DFT results

Compound & Symmetry & Functional & Remark & Magnetic moment [μB per atom] \\
\hline
ordered CdSe$_{0.2}$S$_{0.8}$ & R3m & r2SCAN+rVV10 & - & 0.00 \\
Ca$_{2}$MgPd$_{6}$ & Fm$\bar{3}$m & r2SCAN meta-GGA & - & 0.00 \\
Y3CO & C2 & r2SCAN meta-GGA & - & 0.00 \\
LiRu9Pd2 & P-6m2 & r2SCAN meta-GGA & - & 0.00 \\
GeS & P21/m & r2SCAN+rVV10 & - & 0.00 \\
silica (SiO$_{2}$) & C2/m & r2SCAN+U+rVV10 & - & 0.00 \\
PmCu2BS4 & P3121 & r2SCAN meta-GGA & 4f moments left out & 0.00 \\
Cu$_{4}$Al$_{7}$TiS$_{16}$ & R$\bar{3}$m & r2SCAN meta-GGA & - & 0.00 \\
Mg$_{3}$Bi$_{4}$ & R$\bar{3}$m & optB86b-vdW & - & 0.00 \\
Li$_{8}$Cu$_{3}$ZnGe$_{4}$ & P$\bar{4}$3m & r2SCAN+rVV10 & - & 0.00 \\
LiLa$_{2}$O$_{3}$ & Immm & r2SCAN meta-GGA & the magnetic order is undecided & 0.10 \\
TaCo$_{4}$Ga$_{3}$ & R$\bar{3}$m & r2SCAN meta-GGA & - & 0.32 \\
CuHf$_{4}$S$_{8}$ & F$\bar{4}$3m & r2SCAN+rVV10 & - & 0.00 \\
Gd2O2Te & I4/mmm & r2SCAN meta-GGA & - & 0.00 \\
Fe$_{5}$Ni$_{4}$Al & P4/m & r2SCAN meta-GGA & - & 1.70 \\
CaO2 & Pnnm & r2SCAN meta-GGA & - & 0.00 \\
Ag$_{4}$Mn$_{3}$O$_{8}$ & R$\bar{3}$m & r2SCAN+U & - & 0.00 \\
ordered GaTe$_{0.5}$Se$_{0.5}$ & P6$_{3}$mc & r2SCAN+D4 & - & 0.00 \\
Ba$_{2}$Fe$_{2}$GeO$_{7}$ & P2$_{1}$ & r2SCAN+U & - & 0.00 \\
BaRh$_{2}$Ge$_{2}$ & I4/mmm & r2SCAN meta-GGA & - & 0.00 \\
Nb$_{5}$Cu$_{2}$Si & I4/mcm & r2SCAN meta-GGA & - & 0.00 \\
Ag3InO6 & R-3m & r2SCAN meta-GGA & - & 0.00 \\
PtHg$_{2}$ & P4/mmm & GGA-PBEsol & - & 0.00 \\
MgCoAl$_{4}$ & Cmcm & r2SCAN meta-GGA & - & 0.00 \\